Simulation summary

- bixbyite yttria, O vacancy next to a N substitutional on O (V_O–N_O), charge +1, C1 symmetry, local vibrational mode: the only one, mainly a stretch of Y-N: r²SCAN (remark: its lab check passed, but had no case like this) Δω_harm (¹⁴N → ¹⁵N at the defect N) -16.2 cm^-1
- α-aluminum oxide [R-3c], N substitutional on O next to a C substitutional on O (N_O–C_O), charge +2, C1 symmetry, local vibrational mode: the highest of 2, shared by the defect's C and N: r²SCAN (remark: its lab check passed, but had no case like this) Δω_harm (¹⁴N → ¹⁵N at the defect N) -15.0 cm^-1, harmonic vibrational frequency shift on substituting ¹³C for the defect's ¹²C -23.7 cm^-1
- zinc-blende ZnSe, Se vacancy next to a N substitutional on Se (V_Se–N_Se), charge -1, Cs symmetry, local vibrational mode: the highest of 4, mainly a stretch of Zn-N: r²SCAN (remark: the structure may be metastable in r2SCAN) Δω_harm (¹⁴N → ¹⁵N at the defect N) -18.2 cm^-1
- alpha-quartz germania [P3_121], N substitutional on O next to a N substitutional on O (N_O–N_O), charge +1, C1 symmetry, local vibrational mode: the 2nd highest of 5, in a phonon gap: r²SCAN (remark: its lab check passed, but had no case like this) harmonic isotopic shift on replacing both ¹⁴N atoms of the defect with ¹⁵N -8.9 cm^-1, ¹⁶O → ¹⁸O isotope shift of the harmonic frequency for a nearby O atom -7.3 cm^-1
- cuprite (copper(I) oxide), H in an interstitial position next to a Cl substitutional on O (H_i–Cl_O), charge -2, C1 symmetry, local vibrational mode: the 2nd highest of 3, mainly a stretch of Cu-H: r²SCAN (remark: the structure may be metastable in r2SCAN) deuterium isotopic shift Δν in the harmonic approximation (D substituted for the defect H) -329.3 cm^-1, harmonic isotopic frequency ratio ω_H/ω_D (D substituted for the H atom of the defect) 1.398
- zinc-blende gallium(III) arsenide [F-43m], S substitutional on As next to a N substitutional on As (S_As–N_As), charge +1, Cs symmetry, local vibrational mode: the 3rd highest of 3: r²SCAN (remark: the cell may be too small) Δω_harm (¹⁴N → ¹⁵N at the defect N) -13.6 cm^-1
- HfO2 [Pca21], C on O's site next to Mg on Hf's site, charge +4, at a 4-fold site of O, C1 symmetry, local vibrational mode: the 4th highest of 4: r²SCAN (remark: its lab check passed, but had no case like this) harmonic vibrational frequency shift on substituting ¹³C for the defect's ¹²C -25.9 cm^-1
- wurtzite GaN [P63mc], B on Ga's site next to P on N's site, charge 0, Cs symmetry, local vibrational mode: the 2nd highest of 7: r²SCAN (remark: may lie within the host's longitudinal optical band) ¹¹B→¹⁰B isotope shift of the harmonic frequency for the defect's B atom 13.1 cm^-1, Δω_harm (¹⁴N → ¹⁵N at an N site 1.65 Å from the defect B) -3.9 cm^-1
- zinc-blende indium(III) phosphide [F-43m], H in an interstitial position next to a B substitutional on In (H_i–B_In), charge -1, C3v symmetry, local vibrational mode: the 2nd highest of 7 found about its light atoms, a bend or wag of H across its bond to B, 2-fold degenerate: r²SCAN (remark: the defect has a further local mode, which wasn't calculated) deuterium isotopic shift Δν in the harmonic approximation (D substituted for the defect H) -281.9 cm^-1, harmonic isotopic frequency ratio ω_H/ω_D (D substituted for the H atom of the defect) 1.394
- rock-salt magnesia, H in an interstitial position next to a N substitutional on O (H_i–N_O), charge +1, Cs but nearly C3v symmetry, local vibrational mode: the highest of 3, mainly a stretch of N-H: r²SCAN deuterium isotopic shift Δν in the harmonic approximation (D substituted for the defect H) -889.3 cm^-1, harmonic isotopic frequency ratio ω_H/ω_D (D substituted for the H atom of the defect) 1.367, Δω_harm (¹⁴N → ¹⁵N at the defect N) -7.5 cm^-1
- hexagonal La2O3 [P-3m1], N on O's site next to a vacancy of La, charge +1, at a 4-fold site of O, C1 symmetry, local vibrational mode: the 2nd highest of 3, an asymmetric O-N-O stretch: r²SCAN (remark: its lab check passed, but had no case like this) Δω_harm (¹⁴N → ¹⁵N at the defect N) -16.6 cm^-1
- wurtzite ZnO [P63mc], Al on Zn's site next to Mg on Zn's site, charge +1, Cs symmetry, local vibrational mode: the 9th highest of 9, in a phonon gap: r²SCAN (remark: its lab check passed, but had no case like this) harmonic isotopic frequency shift on replacing ²⁴Mg with ²⁶Mg at the defect's Mg site -1.1 cm^-1, ¹⁶O → ¹⁸O isotope shift of the harmonic frequency for an O atom 1.79 Å from the defect Al atom -2.8 cm^-1
- hafnon (hafnium orthosilicate), P substitutional on Si next to a F substitutional on O (P_Si–F_O), charge -4, C1 symmetry, local vibrational mode: the highest of 3, mainly a stretch of O-P, in a phonon gap: r²SCAN (remark: its lab check passed, but had no case like this) ¹⁶O → ¹⁸O isotope shift of the harmonic frequency for an O atom 1.67 Å from the defect P atom -14.5 cm^-1
- ZrSiO4 [I41/amd], F on O's site next to interstitial H, charge 0, C1 symmetry, local vibrational mode: the 2nd highest of 4, a bend or wag of H across its bond to Si: r²SCAN ¹⁶O → ¹⁸O isotope shift of the harmonic frequency for a nearby O atom -1.5 cm^-1
- 4H-silicon carbide [P6_3mc], Si-on-C antisite defect next to a Cl substitutional on C (Si_C–Cl_C), 4H polytype, charge +2, Cs symmetry, local vibrational mode: the highest of 2, in a phonon gap: r²SCAN (remark: its lab check passed, but had no case like this) isotopic shift Δν in the harmonic approximation (³⁰Si relative to ²⁸Si at the Si atom of the defect) -11.0 cm^-1
- monoclinic zirconium dioxide, Hf substitutional on Zr next to a C substitutional on O (Hf_Zr–C_O), charge +4, at a 3-fold site of O, C1 symmetry, local vibrational mode: the 3rd highest of 3: r²SCAN (remark: its lab check passed, but had no case like this; the structure may be metastable in r2SCAN; may lie within the host's longitudinal optical band) harmonic vibrational frequency shift on substituting ¹³C for the defect's ¹²C -4.9 cm^-1